Calculated properties

pyrite N2Pd [Pa-3]
functional: PBEsol
lattice constant a: 4.848 Å
density: 7.836 g/cm³
mean distance to the nearest neighbour: 1.569 Å
shortest distance between two atoms: 1.295 Å

monoclinic AgCuFe2Pd6 [Cm]
functional: r2SCAN
computed band gap: 0.00 eV

monoclinic CaCl2O2Pb2 [C2/m]
functional: HSE06
computed band gap: 3.45 eV

hexagonal AsGa3P2 [P6_3mc], Ga-site Cd (Cd_Ga) (next to 1 As and 3 P), 1 in 24
functional: PBEsol+D3
remark: doubtful: the moment doesn't fit the electron count, so bands are partly filled on this k-mesh
computed widest gap near the Fermi level: 0.864 eV
computed gap between filled and empty levels: 0.000 eV